Computed values

## Pd5Sn in #12
HSE06 results
average volume per atom: 15.6 Å³/atom

## Ga2NP in #160
LDA results
average volume per atom: 15.0 Å³/atom